DFT results

Lu3ScB8 [P6/mmm]
functional: r2SCAN meta-GGA
mean density of states in a window of roughly ±0.4 eV centred on E$_{F}$: 0.262 states/eV per atom
ScB$_{2}$–LuB$_{2}$ mixing energy (P6/mmm endmembers as reference): 5.705 meV atom⁻¹

tetragonal AlCo$_{2}$Ni [P4/mmm, tetragonal]
functional: DFT (PBEsol)
mean density of states in a window of roughly ±0.4 eV centred on E$_{F}$: 1.185 states/eV per atom
electron spin polarization in an energy window around E$_{F}$: -61.09 %
largest atomic spin magnetic moment: 1.325 μ_B

orthorhombic Cu$_{6}$SnTeSe$_{4}$S$_{4}$ [Imm2, orthorhombic]
functional: r2SCAN+rVV10
mean density of states in a window of roughly ±0.4 eV centred on E$_{F}$: 0.300 states/eV per atom

tetragonal MgYIn$_{2}$O [P4/mmm, tetragonal]
functional: r2SCAN meta-GGA
mean density of states in a window of roughly ±0.4 eV centred on E$_{F}$: 0.425 states/eV per atom
ω$_{max}$(Γ) of the simulation cell: 376.7 1/cm

tetragonal NiTaO$_{4}$ [I-4m2, tetragonal]
functional: HISS
remark: doubtful: a missing or small moment may come from starting with too little spin, or none
mean density of states in a window of roughly ±0.4 eV centred on E$_{F}$: 0.128 states/eV per atom

Mg2Ge [Pnma]
functional: revTPSS
mean density of states in a window of roughly ±0.4 eV centred on E$_{F}$: 0.203 states/eV per atom

orthorhombic Zr$_{5}$Nb$_{3}$Pd$_{2}$ [Amm2, orthorhombic]
functional: DFT-LDA
mean density of states in a window of roughly ±0.4 eV centred on E$_{F}$: 1.149 states/eV per atom

trigonal LaSc$_{5}$N$_{6}$ [P-3m1, trigonal]
functional: DFT (PBEsol)
mean density of states in a window of roughly ±0.4 eV centred on E$_{F}$: 0.089 states/eV per atom
Hill-averaged shear modulus G$_{H}$: 132.7 GPa
Young's modulus (Voigt–Reuss–Hill average): 322.8 GPa
elastic constant C$_{11}$: 352.7 GPa
elastic constant C$_{12}$: 95.57 GPa
elastic constant C$_{13}$: 101.7 GPa